| crystal | symmetry | system | method | result |
|---|---|---|---|---|
| orthorhombic CsRb<sub>4</sub>ICl<sub>4</sub> | No. 44 | - | PET-OMAD-S (machine-learned potential) | formation energy -1.89 eV per atom |
| Sr2HfO4 | Pbam | +3% biaxial strain in the (001) plane | r2SCAN+D3(BJ)-ATM | calculated band gap 3.97 eV |
| Rb2GeF2Cl4 | I4/mmm | on the lattice of Cs2GeF2Cl4 | hybrid DFT (HSE06) | calculated smallest direct gap 4.534 eV |
| tetragonal LiZnPO<sub>4</sub> | No. 82 | - | AM05 | calculated smallest direct gap 5.217 eV |